Q: What does r2SCAN give for neutral antisite Al on the Ta sublattice (Al_{Ta}) in tetragonal TaCuAl₆ in P4/mmm, no. 123 (simulation box of 32 atoms)?
A: The density of states within about 0.4 eV of the Fermi energy is 0.432 states/eV per atom.

Q: What does MS0 give for trigonal MgScGa in P31m, no. 157?
A: The density of states within about 0.4 eV of the Fermi energy is 0.391 states/eV per atom.

Q: What does HSE06 give for a neutral C vacancy (next to 6 Hf) in Hf3ZrC2Sn2 in P3m1 (32-atom cell)?
A: The density of states within about 0.4 eV of the Fermi energy is 0.360 states/eV per atom.

Task: estimate the HSE06 result for hexagonal ZrPtGe in P6₃mc, no. 186.
Answer: density of states within about 0.4 eV of the Fermi energy 0.203 states/eV per atom

Q: What does r²SCAN+D3(BJ)-ATM+SOC give for a neutral H interstitial in TaW3N4 in Pmm2 (32-atom cell)?
A: The density of states within about 0.4 eV of the Fermi energy is 0.400 states/eV per atom.

Q: What does PBEsol give for a neutral Ga-on-Ge antisite (site 5 of 5) in Ti4GaGe7 in C2 (48-atom cell)?
A: The density of states within about 0.4 eV of the Fermi energy is 0.306 states/eV per atom.

Task: estimate the PBEsol result for cubic MoCr₄Ir in F4̄3m, no. 216.
Answer: density of states within about 0.4 eV of the Fermi energy 0.979 states/eV per atom

Q: What does PBEsol give for a substitutional Au impurity at the Cu site (Au_{Cu}) (next to 6 Al and 6 Cu) in trigonal AgCu₄Al₃ in P3m1, no. 156 (dopant: Au, 6.25%)?
A: The density of states within about 0.4 eV of the Fermi energy is 0.301 states/eV per atom.